Simulation summary

Ta8Co [I4/mmm] by DFT (r2SCAN) → volume 17 Å³/atom
Ta₃AlB₈ (tantalum aluminum boride) [P6/mmm], niobium-for-tantalum substitution (Nb_Ta) (site 1 of 2), 1 out of 12 by hybrid DFT (HSE06) → density of states within about 0.4 eV of the Fermi level 0.217 states/eV per atom
In₃PAs₂ [Pm], iron-for-indium substitution (Fe_In) (site 3 of 6), dopant: Fe, 16.7% by hybrid DFT (HSE06) (remark: doubtful: the moment doesn't fit the electron count, so bands are partly filled on this k-mesh) → theoretical gap between filled and empty levels 0.000 eV, net spin moment of the cell 3.672 μB, largest spin moment on one atom 3.456 μB
Sb₄SiSe₈ [F4̄3m] by WC → formation energy -0.2 eV/atom
copper(II) hexafluorozirconate (CuZrF₆) [C2/m], (100) slab, t_film = 8.6 Å by r2SCAN+rVV10 → net magnetic moment 0.1 μB/atom
ScInO (scandium indium oxide) [R3̄m] by DFT (r2SCAN) → volume 18 Å³/atom
1T-platinum diselenide by r2SCAN+D3(BJ) → lattice constant a 3.730 Å, lattice constant c 5.234 Å; vs experiment: a = 3.724, c = 5.062 Å (trigonal, C6)
W4MoS6Te4, P substituting for S (site 2 of 6) in a sheet, 1 in 18 by DFT (r2SCAN) → net spin moment of the cell 1 μB, largest spin moment on one atom 0.193 μB
Ba₂HgO₂Br₂ [C2/m] by DFT-PBEsol → mean electron effective mass 0.50 m_e
TiIrAu [C2/m], (100) surface, 8.7 Å film by hybrid DFT (HSE06) (remark: doubtful: it includes the strain energy of another functional's geometry) → surface energy 2.0 J/m2
intermetallic HfZrIr₂W₂ [Imm2] by DFT (r2SCAN) (remark: doubtful: the cell and its end members may not have kept one structure) → energy of mixing from HfZrW4 and HfZrIr4 in the F-43m structure -71.65 meV/atom
intermetallic Ag₅In [P6̄2m], lead-for-indium substitution (Pb_In), 1 out of 6 by hybrid DFT (HSE06) → density of states within about 0.4 eV of the Fermi level 0.254 states/eV per atom
VHf₂S₆ (vanadium hafnium sulfide) [P3̄1m] by PET-OMat-S (machine-learned potential) (remark: doubtful: it includes the strain energy of another functional's geometry) → formation energy -1.3 eV/atom
intermetallic YRh₄NiGa₂ [P4/mmm], neutral vacant gallium site (Va_Ga) (8-fold site), 32-atom supercell, referenced to the pure elements by DFT (r2SCAN) → formation energy 3.5 eV
intermetallic YScPt₂ [Fm3̄m] by r2SCAN-L → theoretical band gap 0.0 eV
A15 Nb₃Ir by DFT (r2SCAN) → lattice constant a 5.147 Å; vs experiment: a = 5.131 Å (A15, 298 K)
Sc5Ga2Sn [Fmmm] by r2SCAN+SOC → density of states within about 0.4 eV of the Fermi level 0.948 states/eV per atom
intermetallic Rh₄CuAl₃ [Pmmm], neutral copper on the rhodium site (Cu_Rh) (next to 4 Al and 4 Cu), 32-atom simulation cell by BEEF-vdW → density of states within about 0.4 eV of the Fermi level 0.331 states/eV per atom
AgAu3In8 [P422] by hybrid DFT (HSE06) → formation energy -0.2 eV/atom
Mg3ZnO4 [P-43m], N substituting for O, 1 in 16 by r2SCAN+D3(BJ) → net spin moment of the cell 1 μB, largest spin moment on one atom 0.526 μB
intermetallic ScPdCuSn (110) surface [F4̄3m], t_film = 9.1 Å by PET-MAD-S 1.6 (machine-learned potential) → surface energy 1.3 J/m2
CrRu₅Si₄ (chromium ruthenium silicide) [P4/mmm], (110) slab, t_film = 8.2 Å by DFT-PBEsol (remark: not the ground state) → work function 4.9 eV
thulium (Tm), film, in (001) orientation,, approximately 8 Å thick, with Y on the outermost Tm sites by DFT (r2SCAN) → largest spin moment on one atom 1.191 μB
SrAu2In [P63/mmc] by DFT (r2SCAN) → lattice constant a 4.768 Å, lattice constant c 10.10 Å
Ca₄GeTe₃Se₂ [P1] by PET-OMAD-S (machine-learned potential) → transverse speed of sound in a polycrystal 2.411 km/s, elastic Debye temperature 260.9 K
Ca2Ni3P4 [P-4m2] by DFT (LDA) → density of states within about 0.4 eV of the Fermi level 0.494 states/eV per atom
intermetallic Au₂Ag₇ (101̄0) surface [P6̄2m], t_film = 13.7 Å by PET-OMat-S (machine-learned potential) → surface energy 0.7 J/m2
Ca2Au4Zn3Sn [P-4m2] by DFT (r2SCAN) → density of states within about 0.4 eV of the Fermi level 0.364 states/eV per atom
Sn2GeTe2Se2 [C2/m] by hybrid DFT (HSE06) → theoretical band gap 0.0 eV
neodymium bromide (NdBr₃) [Cmcm] by r2SCAN+D3(BJ) (remark: doubtful: differences from other cells or methods may come from unequal k-meshes, smearings or other settings) → mean electron effective mass 4.69 m_e
intermetallic BaPtAuBi₂ (010) surface [P2₁/m], t_film = 9.8 Å by hybrid DFT (HSE06) (remark: doubtful: it includes the strain energy of another functional's geometry) → surface energy 0.6 J/m2
Pb₃S₂Br₂, film, in (001) orientation,, approximately 8 Å thick, indexed in the unit cell of the ordered structure by DFT-PBEsol → ionization energy 5.4 eV